{"compound": "Ca2GaIrO6", "space_group": "C2/m", "method": "r²SCAN shifted to the HSE06 gap", "refractive index at long wavelengths": 2.72, "electronic permittivity": 7.42, "refractive index at 589 nm": 2.04, "birefringence at long wavelengths": 0.327, "birefringence at 589 nm": 1.092, "onset of direct absorption at 1 per μm [eV]": 1.44}
{"compound": "C14H17N5", "space_group": "P-1", "method": "r2SCAN meta-GGA", "r2SCAN gap without the coupling [eV]": 2.95}